At the HSE06 level, Ti$_2$GaC (R3m, No. 160) shows a Θ$_D$ (elastic) of 652.0 K. According to r²SCAN, Cs$_2$CaZn$_2$S$_4$ (C2/m, No. 12) has a Θ$_D$ (elastic) of 248.3 K. At the PBEsol level, Ba2HFBr2 (P-4m2) shows a Θ$_D$ (elastic) of 217.8 K. According to PBEsol, Ti$_2$MoGe$_6$ (C222, No. 21) has a Θ$_D$ (elastic) of 507.9 K. According to PBEsol, InAlS$_3$ (R3c, No. 161) has a Θ$_D$ (elastic) of 383.8 K. According to r²SCAN, TlSbF6 (R-3) has a Θ$_D$ (elastic) of 172.5 K. According to PBEsol, RbIrS$_2$ (P-3m1, No. 164) has a Θ$_D$ (elastic) of 297.1 K. According to PBEsol, Lu3Ru2Zn4 (C2/m) has a Θ$_D$ (elastic) of 240.9 K. At the PBEsol level, ScY$_2$Ga$_2$N$_5$ (Imm2, No. 44) (same cell size and shape as ScIn$_2$Ga$_2$N$_5$) shows a Θ$_D$ (elastic) of 273.6 K. At the r²SCAN level, Ba2Pd2Ag (C2/c) shows a Θ$_D$ (elastic) of 168.4 K. At the PBEsol level, YSc$_4$InN$_6$ (P3m1, No. 156) shows a Θ$_D$ (elastic) of 711.1 K. At the PBEsol level, Al$_4$NP$_2$As (Pm, No. 6) shows a Θ$_D$ (elastic) of 504.7 K. According to PBEsol, TaPtGe (P2$_1$/m, No. 11) has a Θ$_D$ (elastic) of 293.1 K. At the r²SCAN level, TiNbGe$_2$Si$_2$ (F222, No. 22) shows a Θ$_D$ (elastic) of 571.2 K. According to PBEsol, AlZn$_2$SbO$_6$ (R3, No. 146) has a Θ$_D$ (elastic) of 607.6 K. At the HSE06 level, Mg$_3$Sc$_2$O$_6$ (R3m, No. 160) shows a Θ$_D$ (elastic) of 640.2 K. According to PBEsol, Y$_6$As$_2$P$_3$Te (C2/m, No. 12) (same cell size and shape as La$_6$As$_2$P$_3$Te) has a Θ$_D$ (elastic) of 301.9 K. According to SG4, Au2In2S3Te (C2) has a Θ$_D$ (elastic) of 159.7 K. According to HSE06, ZrTiCu (Cmmm, No. 65) has a Θ$_D$ (elastic) of 380.3 K. According to SevenNet-l3i5 (machine-learned potential), MnNi$_4$Au (P-1, No. 2) (remark: not the ground state) has a Θ$_D$ (elastic) of 303.8 K. At the PBEsol level, NbRuCoGa (F-43m, No. 216) (same cell size and shape as NbRuCoAl) shows a Θ$_D$ (elastic) of 360.3 K. At the r²SCAN level, ZnSnGePAs (P1, No. 1) shows a Θ$_D$ (elastic) of 321.2 K. According to PET-OMAD-S (machine-learned potential), GaAl$_5$SbAs$_5$ (Pmm2, No. 25) has a Θ$_D$ (elastic) of 335.9 K. At the r²SCAN level, Ca2MgAu2 (Immm) shows a Θ$_D$ (elastic) of 202.9 K.